Calculated properties

According to r2SCAN+rVV10, SrMgMo6S8 (P1) has a ΔHf of -1.09 eV atom⁻¹.
According to r²SCAN, RbSr2Th2Ti4VO16 (P21/c, no. 14) has a ΔHf of -3.40 eV atom⁻¹.
According to r²SCAN, RhCu3H (Imma) has a ΔHf of -0.01 eV atom⁻¹.
At the r2SCANh level, CuMg14BS16 (Cm, no. 8) shows a ΔHf of -1.48 eV atom⁻¹.
According to r²SCAN, BaLaInHfO6 (Pc) has a ΔHf of -3.20 eV atom⁻¹.
At the r2SCAN+rVV10 level, CsK3Sn2Cl8 (P1) shows a ΔHf of -1.85 eV atom⁻¹.
According to r²SCAN, Ir12Zn7Al4Si (P-3m1, no. 164) has a ΔHf of -0.58 eV atom⁻¹.
Experiment gives GeSe (Pnma) a formation enthalpy of -50.3 kJ/mol (298.15 K). According to r2SCAN+D4, GeSe (R-3m, no. 166) has a ΔHf of -0.17 eV atom⁻¹.